Calculated properties

Formula, System, Theory, Remark, Result
MnP-type PdSi(010) with one adsorbed C atom per cell, 137 Å² surface cell, r2SCAN + Boltzmann transport, this method missed its lab check on pure metals, "surface diffuseness 1 − p (0 = fully specular) 0.774; current-direction-averaged slope of film resistivity versus inverse thickness per surface, thick-film limit 17.79 μΩ cm nm; (ρ_film − ρ_0)·t/2 for a thick film with two identical surfaces, j ∥ [100] 14.88 μΩ cm nm; (ρ_film − ρ_0)·t/2 for a thick film with two identical surfaces, j ∥ [001] 20.70 μΩ cm nm; σ_diff per defect 44.6 Å²; excess ρ·t over the clean surface for a normalized defect density of 1 nm⁻² 10.26 μΩ cm nm"
"bare, step-free CsCl-type RhAl(100) surface with Al as the terminating layer", (1×1) surface cell, LAK + Boltzmann transport, the same calculation in r2SCAN missed its lab check on pure metals, "surface diffuseness 1 − p (0 = fully specular) 0.038; resistivity size-effect coefficient per surface, Δρ × t, thick-film limit 1.64 μΩ cm nm; diffuse fraction (1 − p) for the unrelaxed atomic positions, 0 for mirror-like reflection 0.039; surface-scattering contribution to the resistivity–thickness product per surface, thick-film limit, for fully diffuse scattering (p = 0) 43.25 μΩ cm nm"
hcp Ru(11-20) with one adsorbed Ru atom per cell, surface area per cell: 80 Å², PBEsol + Boltzmann transport, the same calculation in r2SCAN missed its lab check, "surface diffuseness 1 − p (0 = fully specular) 0.797; current-direction-averaged slope of film resistivity versus inverse thickness per surface, thick-film limit 6.16 μΩ cm nm; (ρ_film − ρ_0)·t/2 for a thick film with two identical surfaces, j ∥ [0001] 3.32 μΩ cm nm; (ρ_film − ρ_0)·t/2 for a thick film with two identical surfaces, j ∥ [11̄00] 9.02 μΩ cm nm; σ_diff per defect 14.4 Å²; excess ρ·t over the clean surface for a normalized defect density of 1 nm⁻² 1.11 μΩ cm nm"
bcc Mo(211) roughened by 0.75 monolayer of its own atoms on random lattice sites, "averaged over 2 independent structures, in-plane cell area 146 Å²", PBEsol + Boltzmann transport, the same calculation in r2SCAN missed its lab check, "surface diffuseness 1 − p (0 = fully specular) 0.758; current-direction-averaged slope of film resistivity versus inverse thickness per surface, thick-film limit 8.44 μΩ cm nm; (ρ_film − ρ_0)·t/2 for a thick film with two identical surfaces, j ∥ [11̄1̄] 7.58 μΩ cm nm; (ρ_film − ρ_0)·t/2 for a thick film with two identical surfaces, j ∥ [011̄] 9.30 μΩ cm nm"